| crystal | system | theory | remark | quadrupole coupling C_Q of ¹⁷O [MHz] | field-gradient asymmetry η |
|---|---|---|---|---|---|
| amorphous InGaZnO4 (cooled at 270 K/ps) | O atom (bonded to 1 Ga and 3 Zn; 2.84 Å from the defect) at interstitial H (charge +1; as a hydroxyl; nearest metals Ga at 2.3 Å, In at 2.5 Å, Ga at 2.5 Å, Zn at 2.6 Å and Ga at 2.7 Å) | r²SCAN | such values missed their lab check; a learned potential made the glass | -3.18 | 0.77 |